Task: estimate the transition-state theory on optB88-vdW//r²SCAN+rVV10 result for the reaction C-H* + RuO4 → C-(RuO4·H)* at a full inhibitor layer of butyltrihydroxysilane (bound by Si(nBu)(OH)3 → SiC4H11O3* + H*; 2.8 per nm²), less one molecule per cell, on methylated amorphous SiO2 with 2.8 × 10¹⁴ Si-CH3/cm² and 1.4 × 10¹⁴ OH/cm² (SiOCH model) (1.45 nm² supercell, gas pressure 10 Pa) (remark: not checked against measurements; one patch of a glass that a learned potential made; the slab may have a lower form; with estimated vibrations).
Answer: Arrhenius activation energy Ea with the adsorbed state as initial state, T = 250 °C 1.19 eV, log10[k(250 °C)/s⁻¹] for the adsorbed precursor state reacting -0.9, log10 of the back-reaction rate constant in s⁻¹ at 250 °C -0.7 and log10 of the reactive sticking probability at 250 °C -9.4

Q: What does transition-state theory on r²SCAN+rVV10 give for the reaction N-H* + Ru(EtCp)(NC4H4) → N-Ru(EtCp)* + pyrrole (Ru(EtCp)(NC4H4) = (ethylcyclopentadienyl)(pyrrolyl)ruthenium) at a full inhibitor layer of acetic acid (bound by AcOH + NH2* → C2H3O2* + NH3; 4.3 per nm²), less one molecule per cell, on amorphous Si3N4 with 4.3×10¹⁴ cm⁻² NH2 and 4.3×10¹⁴ cm⁻² NH (1.16 nm² supercell, gas pressure 10 Pa) (remark: not checked against measurements; its edge-sharing tetrahedra may be unusually reactive; one patch of a glass that a learned potential made; the slab has a lower form; with estimated vibrations)?
A: The Arrhenius activation energy Ea with the adsorbed state as initial state, T = 250 °C is 1.99 eV, the log10 of the forward prefactor in s⁻¹ at 250 °C, with the adsorbed state as the initial state is 12.2, the log10[k(250 °C)/s⁻¹] for the adsorbed precursor state reacting is -7.0, the log10 of the back-reaction rate constant in s⁻¹ at 250 °C is 12.9, the Arrhenius activation energy for desorption of the gaseous product at 250 °C is 1.01 eV and the log10 of the attempt frequency for desorption of the volatile product in s⁻¹ at 250 °C is 18.7.